Computed values

MS-PBEl gives Al5Ge3 (P1) (with the lattice vectors of Si5Ge3) a density of states within about 0.2 eV of the Fermi level of 0.472 states/eV per atom.
r²SCAN+SOC gives Bi2Zn2Sr (P-3m1) a density of states within about 0.2 eV of the Fermi level of 0.074 states/eV per atom.
optB88-vdW predicts that ZnAg2Au (P4/mmm) has a density of states within about 0.2 eV of the Fermi level of 0.291 states/eV per atom and a mean Fermi velocity of 10.87 10⁵ m/s.
HSE06 gives Sn2La (I4_1/amd) a density of states within about 0.2 eV of the Fermi level of 0.386 states/eV per atom.